We ran r²SCAN on Zr2AsSe [R3m] and found that its formation energy is -1.3 eV per atom.
We ran HSE06, on the structure from r2SCAN+U on Fe7O18Ti5 [No. 1] and found that its electronic permittivity is 5.74.